Calculated properties

According to HSE06-D3//r2SCAN+rVV10, HBr adsorbed on hydroxylated wurtzite ZnO(0001) with 5.6 bridging OH per nm² (molecular adsorbate, areal density 0.92 nm⁻²) (remark: not checked against measurements; the slab has an unscreened polarization field; at best metastable, as a reacted form is lower in r2SCAN+rVV10; a bond of the surface opens) has an adsorption energy E_ads (negative = exothermic) of -0.23 eV.

According to RPBE, scandium trialuminide [Pm-3m, #221] (L12 structure, in shear on (111) along [11-2], other stresses relaxed) has a Cauchy shear stress at 17.5% shear strain of 5.76 GPa, a Cauchy shear stress at 21% shear strain of 5.93 GPa, a Cauchy shear stress at 22.8% shear strain of 5.82 GPa and a Cauchy shear stress at 24.5% shear strain of 5.43 GPa.

At the r2SCAN-D4/SMD//B3LYP-D4 with no outer waters level, the aqueous conversion of [ZrF(OH)2(H2O)4]⁺ (pentagonal bipyramidal, singlet) to [ZrF(OH)2(H2O)5]⁺ (dodecahedral, singlet) (H₂O(l) used to balance the equation) (remark: not checked against measurements) shows a standard Gibbs energy change (ΔG°, 25 °C) of 20.3 kJ/mol.

At the r²SCAN level, an O atom (bonded to 1 Ga and 3 Zn; 3.88 Å from the defect) at interstitial H (charge -1; as a hydroxyl; nearest metals Zn at 2.3 Å, Zn at 2.4 Å, Ga at 2.4 Å, Zn at 2.7 Å and Zn at 2.9 Å) in amorphous In-Ga-Zn oxide (In:Ga:Zn = 1:3:6) (remark: not checked against measurements; a learned potential made the glass; metals trap two of the electrons, and in HSE06 such forms are almost never as stable as charge +1; without the cell's charged background, about 0.2 eV higher per unit of positive charge; with the core hole its sign may differ) shows an initial-state O 1s binding energy relative to the average for oxygen in the defect-free film of 0.42 eV and an initial-state O 1s core-level shift (CLS) from the same atom's binding energy in the pristine structure of 0.18 eV.

According to B2GP-PLYP-D3(BJ)//ωB97X-D3(BJ), the gas-phase electron-impact dissociative ionization CHF2CF2 + e⁻ → F⁺ + C2HF3 + 2e⁻ (parent molecule: 1,1,2,2-tetrafluoroethyl radical) (remark: not checked against measurements) has a thermodynamic energy threshold E_thr at 0 K of 19.89 eV.

At the r2SCAN+rVV10 level, the reaction Si-N + H2O → Si-OH + H-N of one molecule with one Si-N bond in a-SiN:H ([H] = 20 at.%, cell composition Si44N62H26) (at one 1.79 Å bond picked for a low transition state and for a low product, with the attacked Si bonded to 1 H and 3 N, and the leaving N to 1 H and 2 Si at angles of 109° and 136° to the bond) (remark: barely checked against measurements; the glass is a bond-switching model; probably about 0.2 eV too low, to judge by coupled cluster on molecules) shows an Ea (from the molecule's lowest state next to the bond) of 0.65 eV.

At the a collision-limit estimate on r2SCAN-D4//PBE0-D3(BJ) level, the gas-phase reaction InMe2(GeH3) → InMe2 + GeH3 (remark: not checked against measurements) shows a log10 of an upper bound on the high-pressure rate constant in s⁻¹ at 200 °C of -9.4, a log10 of an upper bound on the high-pressure rate constant in s⁻¹ at 300 °C of -4.8 and a log10 of an upper bound on the high-pressure rate constant in s⁻¹ at 400 °C of -1.6.

At the rev-vdW-DF2 level, CH3CH(CH2)OH adsorbed on Mo(110) shows a q_ads (Bader) of -0.52 e, an adsorption-induced work function change at a coverage of one adsorbate per 1.12 nm² of -0.95 eV and a highest adsorbate normal-mode frequency (harmonic approximation) of 3469 cm-1.

According to r²SCAN, the N_i defect in beta-carborundum (3C polytype, charge +2, C2v symmetry, atom: the defect's N, with 1 C and 2 Si as neighbours) has a highest single-atom vibrational wavenumber with all other atoms frozen of 1095 cm-1, an Einstein-oscillator wavenumber ν̃_E for one atom vibrating along its second-stiffest axis in an otherwise rigid lattice of 613 cm-1 and a lowest principal Einstein frequency of the atom with the rest of the lattice held fixed of 346 cm-1.

According to r2SCAN ΔSCF, an O atom (of a hydroxyl; neighbours Ga at 1.88 Å (which has 4 O), Zn at 2.17 Å (4 O); H at 0.972 Å; 0.97 Å from the defect) at interstitial H (charge +1; as a hydroxyl; nearest metals Ga at 2.4 Å, Zn at 2.7 Å, Zn at 2.9 Å, Zn at 2.9 Å and Ga at 3.1 Å) in amorphous InGaZnO4 of low density (5.24 g/cm³) (remark: a learned potential made the glass; without the cell's charged background, about 0.2 eV higher per unit of positive charge) has an O 1s chemical shift in binding energy, referenced to the average of all O sites in the defect-free film of 1.75 eV.

According to transition-state theory on optB88-vdW//r2SCAN+rVV10, bis(cyclopentadienyl)ruthenium adsorbed on O-precovered Ru(0001) (θ = 0.25 ML, hcp hollows, 2×2 structure) (1.01 nm² periodic slab, gas held at 10 Pa) (remark: not checked against measurements) has a log10 of the equilibrium fractional coverage by the intact molecule at 250 °C, ignoring reactions of -3.8.

At the a collision-limit estimate on r2SCAN-D4//PBE0-D3(BJ) level, the gas-phase reaction Y(Me-amd)3 → Y(Me-amd)2 + Me-amd (Me-amd: N,N'-dimethylacetamidinato) (remark: not checked against measurements) shows a log10 of an upper bound on the high-pressure rate constant in s⁻¹ at 200 °C of -29.4, a log10 of an upper bound on the high-pressure rate constant in s⁻¹ at 300 °C of -20.8 and a log10 of an upper bound on the high-pressure rate constant in s⁻¹ at 400 °C of -14.7.

According to PW6B95-D3(BJ)//ωB97X-D3(BJ), the gas-phase abstraction Rh(C2H4)2(acac) + OH → Rh(CH3C(O)CHC(CH2)O)(C2H4)2 + H2O (acac: acetylacetonate) (remark: the same calculation in ωB97M-V missed its lab check on activation energies) has an activation enthalpy ΔH‡ at 298 K for the doublet pathway from isolated reactants of -8.2 kJ/mol.

At the r²SCAN level, polar orthorhombic ZrO2 (space group 29) with cation-site Gd at 6.25% and compensating O vacancies on 1.56% of the O sublattice (film orientation (001), biaxial strain -3%, one Zr30Gd2O63 SQS, switching path: uniform, polar ↔ spacer layer swap) (remark: the same calculation in r2SCAN+rVV10 missed its lab check; real films switch at far lower fields) shows an ideal coercive field from the steepest point of the switching energy profile, forward of 8.3 MV/cm and an intrinsic Ec from the steepest slope of the path (backward) of 5.2 MV/cm.

At the CCSD(T)//ωB97X-D3(BJ) level, the gas-phase ion-pair formation e⁻ + CHClBrI → CHClBr⁺ + I⁻ + e⁻ (remark: not checked against measurements) shows a thermodynamic energy threshold E_thr at 0 K of 7.11 eV.

At the ωB97M-V/SMD//B3LYP-D4 with no outer waters level, [SnCl(H2O)5]³⁺(aq) + Cl⁻(aq) ⇌ [SnCl2(H2O)4]²⁺(aq) + H2O (remark: this method missed its lab check; the method's mean absolute error on like measurements is 8.1 log units) shows a base-10 logarithm of the binding constant K at 25 °C of 18.4 and a standard free energy of reaction (ΔG°_r, 25 °C) of -105.1 kJ/mol.